First-principles data

1. amorphous InGaZnO₄, Ga atom (bonded to 4 O; 3.89 Å from the defect) at an O vacancy (charge 0; the missing O was bonded to 2 In and 1 Ga; nearest metals In at 1.9 Å, In at 1.9 Å, Ga at 3.0 Å, In at 3.1 Å and Ga at 3.5 Å): r²SCAN (remark: not checked against measurements; a learned potential made the glass; with the core hole its sign may differ) Ga 1s binding energy shift without final-state effects, relative to the Ga average in the defect-free film -0.18 eV, initial-state Ga 1s core-level shift (CLS) from the same atom's binding energy in the pristine structure -0.04 eV